Calculated properties

## InGaZnO₄ (amorphous), Zn atom (bonded to 5 O; 3.97 Å from the defect) at interstitial H (charge -1; as H on metal; nearest metals Zn at 1.7 Å, In at 1.9 Å, Zn at 2.4 Å, In at 3.1 Å and Ga at 3.5 Å)
HSE06 on r²SCAN geometries results
remark: such values missed their lab check; a learned potential made the glass; usually not the lowest form at this charge
quadrupole coupling C_Q of ⁶⁷Zn: 21.6 MHz